DFT results

CaGe2O5 (space group Pbam) | DFT (r2SCAN) | rms displacement along one axis at 298 K (Ca) 0.069 Å | rms displacement along one axis at 298 K (Ge) 0.055 Å | rms displacement along one axis at 298 K (O) 0.070 Å
SiS2 (space group Pna21) | DFT (r2SCAN) | rms displacement along one axis at 298 K (Si) 0.092 Å | rms displacement along one axis at 298 K (S) 0.111 Å
Ta2FeS6 (space group Cm) | r2SCAN+rVV10 | rms displacement along one axis at 298 K (Fe) 0.075 Å | rms displacement along one axis at 298 K (Ta) 0.076 Å | rms displacement along one axis at 298 K (S) 0.084 Å
Cs2AgCl3 (space group Pnma) | r2SCAN+rVV10 | rms displacement along one axis at 298 K (Cs) 0.165 Å | rms displacement along one axis at 298 K (Ag) 0.186 Å | rms displacement along one axis at 298 K (Cl) 0.170 Å
Co2Nb4N (space group Fd-3m) | DFT (r2SCAN) | rms displacement along one axis at 298 K (Nb) 0.060 Å | rms displacement along one axis at 298 K (Co) 0.075 Å | rms displacement along one axis at 298 K (N) 0.063 Å
chalcopyrite AlAgTe2 | r2SCAN+rVV10 | rms displacement along one axis at 298 K (Ag) 0.171 Å | rms displacement along one axis at 298 K (Al) 0.119 Å | rms displacement along one axis at 298 K (Te) 0.124 Å
OsNdSi3 (space group I4mm) | DFT (r2SCAN) | rms displacement along one axis at 298 K (Nd) 0.073 Å | rms displacement along one axis at 298 K (Os) 0.058 Å | rms displacement along one axis at 298 K (Si) 0.088 Å
LaSnF7 (space group P21/c) | DFT (r2SCAN) | rms displacement along one axis at 298 K (La) 0.084 Å | rms displacement along one axis at 298 K (Sn) 0.084 Å | rms displacement along one axis at 298 K (F) 0.138 Å
SnZnY (space group P6_3/mmc) | DFT (r2SCAN) | rms displacement along one axis at 298 K (Y) 0.086 Å | rms displacement along one axis at 298 K (Zn) 0.100 Å | rms displacement along one axis at 298 K (Sn) 0.082 Å
SnGe7 (space group P-43m) | DFT (r2SCAN) | rms displacement along one axis at 298 K (Sn) 0.091 Å | rms displacement along one axis at 298 K (Ge) 0.089 Å
K3Ta3O12B2 (space group P-62m) | DFT (r2SCAN) | rms displacement along one axis at 298 K (K) 0.119 Å | rms displacement along one axis at 298 K (Ta) 0.058 Å | rms displacement along one axis at 298 K (B) 0.074 Å | rms displacement along one axis at 298 K (O) 0.106 Å
Rb3BS3 (space group P2_1/c) | r2SCAN+rVV10 | rms displacement along one axis at 298 K (Rb) 0.169 Å | rms displacement along one axis at 298 K (B) 0.135 Å | rms displacement along one axis at 298 K (S) 0.157 Å